DFT results

formula & symmetry & functional & maximum local spin moment [μB] \\
\hline
Ag$_{3}$CuF$_{8}$ & R-3m & r2SCAN+rVV10 & 1.084 \\